Calculated properties

1. CoSi<sub>2</sub> (cobalt disilicide) in No. 225, fluorite-type structure, under a constant hydrostatic tension of 2 GPa, in tension along [100], other stresses relaxed, stress and strain counted from the hydrostatic state: DFT-r2SCAN (remark: run without spin, though a magnetic state lies lower at the highest stress) distance between the Si-Si neighbours that the load stretches most (at 12.5% tensile strain) 2.999 Å
2. Si (silicon) in No. 227, ordered alloy with B substituting for 1 of 16 Si atoms, neutral Si15B cell of symmetry F-43m, in shear on (111) along [11-2], other stresses relaxed: DFT-r2SCAN distance between the Si-Si neighbours that the load stretches most (at 17.5% shear strain) 2.441 Å, distance between the Si-Si neighbours that the load stretches most (at 21% shear strain) 2.459 Å, distance between the Si-Si neighbours that the load stretches most (at 24.5% shear strain) 2.475 Å, distance between the Si-Si neighbours that the load stretches most (at 28% shear strain) 2.491 Å, distance between the Si-Si neighbours that the load stretches most (at 31.5% shear strain) 2.513 Å, distance between the Si-Si neighbours that the load stretches most (at 35% shear strain) 2.550 Å